DFT results

| Crystal | System | Method | Remark | Result |
|---|---|---|---|---|
| β-Si3N4 (0001) surface with NH2 and NH densities of 6.0 and 6.0 nm⁻², respectively | reaction N-AlCl2* + NH3 + NH3 → N-AlCl(NH2)* + NH3·HCl (co-reactant's ligand exchange; following N-H* + AlCl3 → N-AlCl2* + HCl; the grafted Al is bonded to one N and two NH2 of the surface), 1.50 nm² cell | r2SCAN+rVV10 | - | zero-point correction to the co-adsorption energy of both molecules before reaction 0.16 eV |
| α-cristobalite SiO2(101) with 2.4 OSiMe3 and 2.4 OH per nm² | etch step (*O)Si(CH3)3 + HF(g) + NH3(g) → (*O)SiF(CH3)2 + CH4(g) + NH3(g) (HF replacing CH3, with NH3 as the proton's relay), 1.63 nm² cell | r2SCAN+rVV10 | a proton is already shared or passed in the adsorbed state | zero-point correction to the joint adsorption energy of both molecules before they react 0.18 eV |